Ac3Cu2GaO9 (P-3m1)
functional: r2SCAN meta-GGA
sizes of spin moments (with spin-orbit coupling, Cu): 0.78 μB

Li2TlMnCl6 (P-1)
functional: r2SCAN+U+rVV10
sizes of spin moments (with spin-orbit coupling, Mn): 3.81 μB
net spin moment (with spin-orbit coupling): 4.00 μB per formula unit

La2CuPtO6 (P21/c)
functional: r2SCAN meta-GGA
sizes of spin moments (with spin-orbit coupling, Cu): 0.63 μB
net spin moment (with spin-orbit coupling): 0.98 μB per formula unit

NaRhUS3 (Cmcm)
functional: r2SCAN meta-GGA
sizes of spin moments (with spin-orbit coupling, Rh): 0.20 μB
sizes of spin moments (with spin-orbit coupling, U): 1.19 μB

Ni3Ir7 (C2/m)
functional: r2SCAN meta-GGA
sizes of spin moments (with spin-orbit coupling, Ni): 0.74 μB
net spin moment (with spin-orbit coupling): 4.36 μB per formula unit

UI2F (R3m)
functional: r2SCAN+rVV10
sizes of spin moments (with spin-orbit coupling, U): 2.40 μB
net spin moment (with spin-orbit coupling): 2.90 μB per formula unit

Sr2EuTaO6 (R-3)
functional: r2SCAN meta-GGA
sizes of spin moments (with spin-orbit coupling, Eu): 5.89 μB
net spin moment (with spin-orbit coupling): 5.98 μB per formula unit

VPt6Au (P4/mmm)
functional: r2SCAN meta-GGA
sizes of spin moments (with spin-orbit coupling, V): 1.24 μB

CoNi8Sn2S2 (I-4m2)
functional: r2SCAN meta-GGA
sizes of spin moments (with spin-orbit coupling, Co): 1.66 μB

Ti2InSb3 (P-4m2)
functional: r2SCAN meta-GGA
sizes of spin moments (with spin-orbit coupling, Ti): 0.37 μB

FeTe2O5Cl (P21/c)
functional: r2SCAN+U+rVV10
sizes of spin moments (with spin-orbit coupling, Fe): 3.93 μB

Rb3Bi2UTe6 (C2/m)
functional: r2SCAN+rVV10
sizes of spin moments (with spin-orbit coupling, U): 2.64 μB